Calculated properties

PBEsol on HSE06 geometries run on 4H-silicon carbide, defect pair of silicon-site boron and carbon-site sulfur (B_Si–S_C), 4H polytype, charge 0, spin 1/2, on the hexagonal site of C and the hexagonal site of Si, about Cs symmetry, nucleus: C with 4 Si at 1.84 to 1.89 Å, 1.84 Å from the atom with the most spin (remark: the cell is far too small for this state; sensitive to the k-mesh; rough, as it's sensitive to the k-mesh) finished: ¹³C Fermi contact term a = 37.6 MHz, ¹³C anisotropic hyperfine parameter b (A∥ = a + 2b) = -0.25 MHz
DD-PBE0 on HSE06 geometries run on diamond (carbon), cobalt substitutional (Co_C), charge 0, spin 1/2, about C2v symmetry, nucleus: C with 4 C at 1.52 to 1.56 Å, 2.48 Å from the atom with the most spin, mean of 4 alike finished: ¹³C Fermi contact term a = -7.16 MHz, ¹³C anisotropic hyperfine parameter b (A∥ = a + 2b) = 0.57 MHz, net unpaired spin inside the atomic Voronoi polyhedron = -0.003 electrons